First-principles data

the gas-phase ligand exchange SiCl4 + SiH(CH3)3 → SiHCl3 + SiCl(CH3)3 | transition-state theory with Eckart tunneling on CCSD(T)//ωB97X-D3(BJ) (remark: not checked against measurements) | log10(k_∞/cm³ molecule⁻¹ s⁻¹) at 100 °C -39.4 | log10(k_∞/cm³ molecule⁻¹ s⁻¹) at 200 °C -34.1 | log10(k_∞/cm³ molecule⁻¹ s⁻¹) at 300 °C -30.6 | log10(k_∞/cm³ molecule⁻¹ s⁻¹) at 400 °C -28.1
bimolecular gas-phase addition step H2 + WOCl4 → WH(OH)Cl4 | transition-state theory with Eckart tunneling on PBE0-D3(BJ)//ωB97X-D3(BJ) (remark: not checked against measurements; may be far slower at low pressure) | log10(k_∞/cm³ molecule⁻¹ s⁻¹) at 100 °C -36.8 | log10(k_∞/cm³ molecule⁻¹ s⁻¹) at 200 °C -31.8 | log10(k_∞/cm³ molecule⁻¹ s⁻¹) at 300 °C -28.4 | log10(k_∞/cm³ molecule⁻¹ s⁻¹) at 400 °C -25.9
gas-phase reaction SiCl3(CH2CH2CH3) + SiF(OH)(OSiH3)2 → SiCl2(CH2CH2CH3)(OSiF(OSiH3)2) + HCl, second reactant: a molecular model of a silanol beside a fluoride; surface modeled: silica | transition-state theory with Eckart tunneling on PBE0-D3(BJ)//ωB97X-D3(BJ) (remark: not checked against measurements; part of the path wasn't followed, so the barrier may be higher) | log10(k_∞/cm³ molecule⁻¹ s⁻¹) at 100 °C -26.0 | log10(k_∞/cm³ molecule⁻¹ s⁻¹) at 200 °C -24.2 | log10(k_∞/cm³ molecule⁻¹ s⁻¹) at 300 °C -23.1 | log10(k_∞/cm³ molecule⁻¹ s⁻¹) at 400 °C -22.2
gas-phase ligand-exchange reaction VCl4 + Al(CH3)3 → V(CH3)Cl3 + Al(CH3)2Cl | transition-state theory with Eckart tunneling on ωB97M-V//ωB97X-D3(BJ) (remark: not checked against measurements; part of the path wasn't followed, so the barrier may be higher; overstated, as the saddle lies below the reactants) | log10(k_∞/cm³ molecule⁻¹ s⁻¹) at 100 °C -13.3 | log10(k_∞/cm³ molecule⁻¹ s⁻¹) at 200 °C -13.6 | log10(k_∞/cm³ molecule⁻¹ s⁻¹) at 300 °C -13.8 | log10(k_∞/cm³ molecule⁻¹ s⁻¹) at 400 °C -13.9